Compound & Space group & Method & Result \\
\hline
trigonal potassium magnesium indium bromide KMgInBr6 & P-31c, #163 & r2SCAN+rVV10 shifted to the HSE06 gap & refractive index at long wavelengths 1.81; electronic permittivity 3.28; refractive index at 589 nm 1.85; birefringence at long wavelengths 0.026; birefringence at 589 nm 0.032; Abbe number 26 \\
rhombohedral thallium cerium selenide TlCeSe2 & R-3m, #166 & r2SCAN+rVV10 shifted to the HSE06 gap & computed onset above band gap 0.11 eV; onset of direct absorption at 10 per μm 4.03 eV; direct absorption at 589 nm 0.00 per μm; efficiency of an ideal solar cell 0.5 μm thick by direct absorption 11.8 % \\